Calculated properties

tetragonal HgZnTe₂ (I4̄2d) by DFT (PBEsol) => elastic stiffness c44 25.51 GPa, VRH Poisson's ratio 0.322, polycrystalline longitudinal sound velocity 3.190 km/s, transverse sound velocity vt of the polycrystalline aggregate 1.633 km/s, ΘD (elastic) 173.4 K
PdN₂O₆, nanosheet by PBEsol+SOC => ionisation energy 6.96 eV
tetragonal Ti₈Ni₂CuAg (I4/mmm) by r2SCAN+rVV10 => cell volume per atom 15.2 Å3/atom
monoclinic Hf₂InTe₄ (P2/m), Nb_Hf defect (site 1 of 2), site fraction 1/8 by r2SCAN meta-GGA => lattice constant a 6.891 Å, length of lattice vector b 4.008 Å, c-axis length 8.600 Å, doped-site bond distance d_avg, averaged over the 6 nearest neighbours 2.893 Å, ΔV_atom/V_atom -0.758 %
rhombohedral MgCd₂Zn₄Te₇ (R3m), neutral Oᵢ defect, 42-atom cell, chemical potentials of the pure elements by HSE06 hybrid DFT => defect formation enthalpy ΔHf -0.29 eV
tetragonal Mg₂GeSiAs₄ (I4̄) by r2SCAN meta-GGA => Hill shear modulus 30.69 GPa, Young's modulus (Voigt–Reuss–Hill average) 79.20 GPa, elastic stiffness c11 99.21 GPa, elastic stiffness c12 44.95 GPa, elastic stiffness c13 51.55 GPa, elastic stiffness c33 75.50 GPa
cubic VAl₁₂ (Im3̄) by r2SCAN meta-GGA => mean density of states in a window of roughly ±0.4 eV centred on EF 0.492 states/eV per atom
(101)-oriented tetragonal Pd₃CuIn₂ surface (P4/mmm), film thickness 9.2 Å by DFT (PBEsol) => work function 4.34 eV